Computed values

When orthorhombic TlHgCl3 (010) (Pnma, no. 62) (8.6 Å film) is calculated with PBEsol, the E_vac − E_CBM is 3.9 eV.
We ran PBEsol on orthorhombic SrY2Te4 (110) (Cmcm, no. 63) (8.3 Å film) and found that its E_vac − E_CBM is 3.7 eV.
We ran SCAN+rVV10 on neutral Zr_Ti in a sheet of ZrTi3Se8 (36-atom cell) and found that its E_vac − E_CBM is 5.5 eV.
When a (11-20) film of MgHgI2 (about 8 Å thick (on the ordered crystal's own axes), with Br for the outermost I) is calculated with rMS-RPBEl, the E_vac − E_CBM is 2.7 eV.
When a (100) film of Ba2CdB2O6 (about 8 Å thick, with Sr for the outermost Ba) is calculated with HSE06, the E_vac − E_CBM is 1.5 eV.
When monoclinic SrTa2O6 (010) (C2/m, no. 12) (7.7 Å film) is calculated with HSE06, the E_vac − E_CBM is 2.1 eV.
When rhombohedral SrCaNI (11-20) (R-3m, no. 166) (3.9 Å film) is calculated with HISS, the E_vac − E_CBM is 1.6 eV.
We ran HSE06 on rhombohedral Pb3CdSnS5 (11-20) (R3m, no. 160) (6.1 Å film) and found that its E_vac − E_CBM is 4.0 eV.
When monoclinic Al2O3 (110) (C2/c, no. 15) (9.3 Å film) is calculated with PBEsol, the E_vac − E_CBM is 4.0 eV. Experiment gives Al2O3 (phase not stated) an electron affinity of 1.92 eV.
We ran r2SCAN+SOC on a sheet of Bi2SbGaTe6 (remark: doubtful) and found that its E_vac − E_CBM is 4.8 eV.
We ran r2SCAN on a (11-20) film of KYbS2 (about 8 Å thick, with Na for the outermost K) (remark: 4f levels left out) and found that its E_vac − E_CBM is 2.4 eV.
When a sheet of trigonal ZrP2O6F2 (P-3m1, no. 164) (2 layers) is calculated with r2SCAN-L, the E_vac − E_CBM is 3.5 eV.
We ran r2SCAN on orthorhombic Te (010) (P212121, no. 19) (8.5 Å film) and found that its E_vac − E_CBM is 4.1 eV. Experiment gives Te (P3121) an electron affinity of 4.6 eV.
When monoclinic Ba2Cu2Cd2S5 (100) (C2/m, no. 12) (19.9 Å film) is calculated with PBEsol, the E_vac − E_CBM is 2.6 eV.
When hexagonal Al3AsSb2 (10-10) (P63mc, no. 186) (7.3 Å film) is calculated with HSE06, the E_vac − E_CBM is 3.8 eV.
We ran r2SCAN on the (110) surface of Ca3SiO4Br2 (P-1) (8.8 Å film) and found that its E_vac − E_CBM is 2.0 eV.